| compound | space group | functional | bulk modulus B<sub>0</sub> [GPa] | lab value |
|---|---|---|---|---|
| Cu3CoFe8O16 | Pmna | r2SCAN meta-GGA | 175 | - |
| NiSi(BO3)2 | R-3 | r2SCAN+U | 207 | - |
| monoclinic CuCdO<sub>2</sub> | P2<sub>1</sub>/m, #11 | r2SCAN+U | 62 | - |
| NaRu2O4 | Pnma | r2SCAN meta-GGA | 174 | - |
| FeAl2B2 | P4/mbm | r2SCAN meta-GGA | 196 | - |
| La2HfO5 | Pnma | r2SCAN meta-GGA | 123 | - |
| trigonal Mn<sub>2</sub>N<sub>3</sub> | P-3m1, #164 | r2SCAN meta-GGA | 60 | - |
| hexagonal Li<sub>4</sub>Mn<sub>3</sub>Sn<sub>2</sub>O<sub>9</sub> | P6<sub>3</sub>cm, #185 | r2SCAN+U | 95 | - |
| rhombohedral LiMgH<sub>3</sub> | R3c, #161 | r2SCAN meta-GGA | 41 | - |
| monoclinic Mn<sub>22</sub>CoB<sub>6</sub> | C2, #5 | r2SCAN meta-GGA | 121 | - |
| cubic CdTe | Pm-3n, #223 | r2SCAN+rVV10 | 33 | CdTe (zincblende, F-43m): bulk modulus 42 GPa |
| orthorhombic Re<sub>5</sub>Tc<sub>4</sub>Ge | Amm2, #38 | r2SCAN meta-GGA | 335 | - |
| VP | I41md | r2SCAN meta-GGA | 187 | - |
| tetragonal SrMg<sub>2</sub>Fe<sub>2</sub>Cu<sub>2</sub>P<sub>4</sub> | I4mm, #107 | DFT (PBEsol) | 97 | - |
| hexagonal RbZnSb | P-6m2, #187 | r2SCAN+rVV10 | 30 | - |
| tetragonal MnTiNbN<sub>2</sub> | P4/nmm, #129 | r2SCAN meta-GGA | 228 | - |
| Fe<sub>4</sub>TlSb<sub>12</sub> skutterudite | - | r2SCAN meta-GGA | 71 | - |
| cubic Cu<sub>6</sub>HfO<sub>8</sub> | Fm-3m, #225 | r2SCAN+U | 151 | - |
| S4O12 | P-421c | r2SCAN+D4 | 14 | - |
| Fe2RuPd | Fm-3m | r2SCAN meta-GGA | 207 | - |
| orthorhombic Lu<sub>2</sub>Zr<sub>2</sub>O<sub>7</sub> | Amm2, #38 | r2SCAN meta-GGA | 196 | - |
| orthorhombic Ca<sub>2</sub>ZrO<sub>4</sub> | Pbam, #55 | r2SCAN meta-GGA | 134 | - |
| orthorhombic YNi<sub>2</sub> | Cmcm, #63 | r2SCAN meta-GGA | 119 | - |
| orthorhombic AlV<sub>2</sub>O<sub>4</sub> | Imma, #74 | r2SCAN+U | 167 | - |